LAK on r2SCAN geometries predicts that an O atom (bonded to 1 In and 2 Ga; 2.59 Å from the defect) at an O vacancy holding two H (charge 0; as two H on metals; the missing O was bonded to 1 In and 2 Ga; nearest metals Ga at 1.8 Å, In at 2.2 Å, Ga at 2.4 Å, Ga at 3.4 Å and Ga at 3.8 Å) in amorphous In-Ga-Zn oxide (In:Ga:Zn = 2:3:1) (remark: such values missed their lab check; a learned potential made the glass) has a ¹⁷O C_Q of 4.60 MHz. DFT-r2SCAN predicts that an O atom (bonded to 2 In and 1 Ga; 2.63 Å from the defect) at an O vacancy with one H 2.3 Å away (charge -1; as H on metal; the missing O was bonded to 3 In; the metals nearest to the vacant site are In at 1.5 Å, In at 1.9 Å, In at 2.3 Å, In at 3.1 Å and In at 3.5 Å) in In-Ga-Zn oxide (amorphous, 10:1:1 metal atomic ratio) (remark: such values missed their lab check; a learned potential made the glass; it may ionize in a larger cell; metals trap two of the electrons, and in HSE06 such forms are almost never as stable as charge +1) has a ¹⁷O C_Q of -4.56 MHz and an asymmetry parameter of the nuclear quadrupole interaction of 0.65. HSE06 on r2SCAN geometries predicts that an O atom (bonded to 1 In and 3 Zn at 1.95 to 2.11 Å) in amorphous In-Zn-O with In:Zn = 1:3 (defect-free, melt-quenched sample 7) (remark: such values missed their lab check; a learned potential made the glass) has a ¹⁷O C_Q of -1.73 MHz. DFT-r2SCAN predicts that an O atom (bonded to 3 Ga; 2.90 Å from the defect) at interstitial H (charge -1; as a hydroxyl; nearest metals Ga at 2.5 Å, Ga at 2.6 Å, Ga at 3.1 Å, Ga at 3.1 Å and Ga at 3.2 Å) in a-Ga2O3 (remark: such values missed their lab check; a learned potential made the glass; metals trap two of the electrons; includes a lasting rearrangement of the glass) has a ¹⁷O C_Q of 3.79 MHz and an asymmetry parameter of the nuclear quadrupole interaction of 0.67. HSE06 on r2SCAN geometries gives an O atom (bonded to 2 In and 1 Zn; 3.49 Å from the defect) at an O vacancy with one H 3.4 Å away (charge -1; as H on metal; the missing O was bonded to 2 Ga and 2 Zn; the metals nearest to the vacant site are Zn at 1.3 Å, Zn at 1.6 Å, Ga at 2.3 Å, In at 2.8 Å and Ga at 3.2 Å) in amorphous phase of InGaZnO4 (3 K/ps quench) (remark: such values missed their lab check; a learned potential made the glass; it may ionize in a larger cell; metals trap two of the electrons, and in HSE06 such forms are almost never as stable as charge +1) a ¹⁷O C_Q of 6.60 MHz. HSE06 on r2SCAN geometries predicts that an O atom (bonded to 1 Ga and 3 Zn at 1.87 to 2.08 Å) in amorphous In-Ga-Zn oxide (In:Ga:Zn = 5:1:3) (defect-free, quenched sample 5) (remark: such values missed their lab check; a learned potential made the glass) has a ¹⁷O C_Q of 3.01 MHz. LAK on r2SCAN geometries gives an O atom (bonded to 1 In, 1 Ga and 2 Zn; 2.95 Å from the defect) at an O vacancy holding two H (charge 0; as two H on metals; the missing O was bonded to 3 In and 1 Zn; nearest metals In at 2.0 Å, Zn at 2.1 Å, In at 2.2 Å, In at 2.3 Å and Zn at 3.6 Å) in In-Ga-Zn oxide (amorphous, 2:1:2 metal atomic ratio) (remark: such values missed their lab check; a learned potential made the glass) a ¹⁷O C_Q of -2.41 MHz. DFT-r2SCAN predicts that an O atom (bonded to 2 In and 2 Ga; 2.45 Å from the defect) at an O vacancy with one H 4.1 Å away (charge -1; as H on metal; the missing O was bonded to 3 In and 1 Ga; the metals nearest to the vacant site are In at 1.6 Å, In at 1.7 Å, In at 2.5 Å, In at 3.3 Å and In at 3.4 Å) in In-Ga-Zn oxide (amorphous, 4:1:1 metal atomic ratio) (remark: such values missed their lab check; a learned potential made the glass; it may ionize in a larger cell; metals trap two of the electrons, and in HSE06 such forms are almost never as stable as charge +1) has a ¹⁷O C_Q of -2.20 MHz and an asymmetry parameter of the nuclear quadrupole interaction of 0.37. HSE06 on r2SCAN geometries predicts that an O atom (bonded to 2 In, 1 Ga and 1 Zn; 3.40 Å from the defect) at an O vacancy with one H 2.0 Å away (charge -1; as H on metal; the missing O was bonded to 1 In, 1 Ga and 1 Zn; the metals nearest to the vacant site are Zn at 1.6 Å, Ga at 1.7 Å, In at 2.3 Å, Zn at 3.4 Å and In at 3.4 Å) in In-Ga-Zn oxide (amorphous, 5:1:6 metal atomic ratio) (remark: such values missed their lab check; a learned potential made the glass; it may ionize in a larger cell; metals trap two of the electrons, and in HSE06 such forms are almost never as stable as charge +1) has a ¹⁷O C_Q of 2.25 MHz. DFT-r2SCAN predicts that an O atom (bonded to 2 In and 2 Zn; 3.14 Å from the defect) at an O vacancy holding one H (charge +1; as H on metal; the missing O was bonded to 1 Ga and 3 Zn; nearest metals Zn at 1.8 Å, Zn at 2.0 Å, Zn at 2.3 Å, Ga at 2.9 Å and Zn at 3.4 Å) in In-Ga-Zn oxide (amorphous, 2:1:3 metal atomic ratio) (remark: such values missed their lab check; a learned potential made the glass) has a ¹⁷O C_Q of 1.52 MHz and an asymmetry parameter of the nuclear quadrupole interaction of 0.22. DFT-r2SCAN gives an O atom (bonded to 2 In and 2 Zn; 3.63 Å from the defect) at an O vacancy (charge +2; the missing O was bonded to 1 In and 3 Zn; nearest metals Zn at 1.9 Å, Zn at 2.3 Å, In at 2.3 Å, Zn at 2.6 Å and Zn at 2.9 Å) in amorphous In-Zn-O with In:Zn = 1:2 (remark: such values missed their lab check; a learned potential made the glass; the sign means little, as η is near 1) a ¹⁷O C_Q of 0.56 MHz and an asymmetry parameter of the nuclear quadrupole interaction of 0.93. DFT-r2SCAN predicts that an O atom (bonded to 1 In and 2 Ga at 1.84 to 2.16 Å) in amorphous In-Ga oxide (In:Ga = 1:5) (defect-free, quenched sample 4) (remark: such values missed their lab check; a learned potential made the glass) has a ¹⁷O C_Q of 5.94 MHz and an asymmetry parameter of the nuclear quadrupole interaction of 0.35. DFT-r2SCAN predicts that an O atom (bonded to 3 In and 1 Zn; 3.84 Å from the defect) at an O vacancy holding one H (charge +1; as H on metal; the missing O was bonded to 2 In and 2 Zn; nearest metals Zn at 1.9 Å, Zn at 1.9 Å, In at 2.1 Å, In at 2.5 Å and Zn at 3.7 Å) in In-Ga-Zn oxide (amorphous, 3:1:1 metal atomic ratio) (remark: such values missed their lab check; a learned potential made the glass) has a ¹⁷O C_Q of -1.46 MHz and an asymmetry parameter of the nuclear quadrupole interaction of 0.46. HSE06 on r2SCAN geometries gives an O atom (bonded to 3 Ga; 2.51 Å from the defect) at interstitial H (charge -1; as a hydroxyl; nearest metals Ga at 2.5 Å, Ga at 2.7 Å, Ga at 3.1 Å, Ga at 3.3 Å and Ga at 3.3 Å) in amorphous Ga-Zn oxide (Ga:Zn = 2:1) (remark: such values missed their lab check; a learned potential made the glass; metals trap two of the electrons; includes a lasting rearrangement of the glass) a ¹⁷O C_Q of 4.92 MHz. DFT-r2SCAN gives an O atom (bonded to 2 In and 2 Zn; 3.50 Å from the defect) at an O vacancy (charge +2; the missing O was bonded to 3 In; nearest metals In at 2.5 Å, In at 2.6 Å, In at 3.0 Å, Zn at 3.2 Å and Zn at 3.4 Å) in In-Ga-Zn oxide (amorphous, 3:1:2 metal atomic ratio) (remark: such values missed their lab check; a learned potential made the glass) a ¹⁷O C_Q of 4.03 MHz and an asymmetry parameter of the nuclear quadrupole interaction of 0.58. LAK on r2SCAN geometries gives an O atom (bonded to 3 In; to 4 In without the defect; 3.82 Å from the defect) at interstitial H (charge -1; as a hydroxyl; nearest metals In at 2.6 Å, In at 2.8 Å, In at 2.8 Å, In at 2.8 Å and In at 2.8 Å) in amorphous In-Zn oxide (In:Zn = 5:1) (remark: such values missed their lab check; a learned potential made the glass; it may ionize in a larger cell; metals trap two of the electrons, and in HSE06 such forms are almost never as stable as charge +1; includes a lasting rearrangement of the glass) a ¹⁷O C_Q of 4.67 MHz.